First-principles data

1. wurtzite AlN (P63mc, No. 186), (10-10) surface plane, 5.4 Å film: HSE06@PBE IP 6.5 eV; vs experiment: AlN (P63mc): ionisation energy 9.5 eV (air-exposed epitaxial film, unchanged after sputter and anneal, synchrotron ARUPS)
2. MgO (P42/mnm, No. 136), (100) surface plane, 5.6 Å film: AM05 IP 5.6 eV; vs experiment: MgO (rock-salt, Fm-3m): ionisation energy 6.7 eV ((100) face)
3. GeSi2C2Sn (Cm), (010) surface, 3.4 Å film: r2SCAN IP 5.2 eV
4. CdO, (10-10)-oriented film, about 12 Å thick, with Mg for the outermost Cd: vdW-DF-C09 IP 5.0 eV
5. CoCrS2Br2, 2D sheet: HSE03 IP 6.6 eV
6. GeBiSbTe4 (R3m, No. 160), 2D sheet, 2 layers: HSEsol (remark: doubtful) IP 5.1 eV
7. Ga3AsSb2 (Imm2), (010) surface, 19.0 Å film: PBE IP 4.5 eV
8. GaInSe2 (P3m1, No. 156), 2D sheet, 1 layer: LDA (remark: doubtful) IP 6.1 eV
9. InSc3N4 (I4/mmm, No. 139), (100) surface plane, 6.8 Å film: AM05 IP 3.7 eV
10. Al4Te2SeS, 2D sheet: r2SCAN IP 5.8 eV
11. Au2O3 (Fdd2, No. 43), (010) surface plane, 12.8 Å film: r2SCAN IP 6.7 eV
12. rutile-type SiO2, (110) surface plane, 9.0 Å film: HSE06@PBE IP 9.1 eV; vs experiment: SiO2 (amorphous): ionisation energy 9.4 eV
13. NbYO4 (P21, No. 4), (100) surface plane, 10.2 Å film: rSCAN IP 7.2 eV
14. ScHO2 (Cmc21, No. 36), 2D sheet, 3 layers: HSE06 IP 6.3 eV
15. KCsBr2 (P-3m1, No. 164), (11-20) surface plane, 4.7 Å film: PBE+D3(BJ) IP 6.1 eV
16. SnGeO4 (P21/c), (010) surface, 9.4 Å film: PBE0@PBE IP 9.8 eV